First-principles data

## Si, Mn_i defect, charge 0, spin 3/2, about C3v symmetry, nucleus: Si with 4 Si at 2.32 to 2.38 Å and 1 Mn at 2.48 Å, 2.48 Å from the atom with the most spin
PBEsol on HSE06 geometries results
local spin population from Voronoi analysis: 0.066 electrons